First-principles data

We ran rev-vdW-DF2 on CoCl adsorbed on Cl-precovered (8.1 nm⁻²) Si-terminated CoSi2(111) (1.12 nm² cell) (remark: the layer rearranges into a higher form than its reference, and a lower one may exist) and found that its closest Co(ads)–Si(surf) contact is 2.26 Å, its d_min(Co_ads-Co_surf) is 2.65 Å and its Co–Cl bond distance in the adsorbate is 2.09 Å.

We ran rev-vdW-DF2 on Co(NO) on the Co/Si-terminated CoSi(100) surface at an initial Si adatom coverage of 15.4 nm⁻² (1.17 nm² cell) (remark: the surface itself rearranges) and found that its closest Co(ads)–Si(surf) contact is 2.07 Å, its closest N(ads)–Si(surf) contact is 1.79 Å, its closest O(ads)–Si(surf) contact is 1.70 Å, its Co–N bond distance in the adsorbate is 1.85 Å and its N–O bond distance in the adsorbate is 1.45 Å.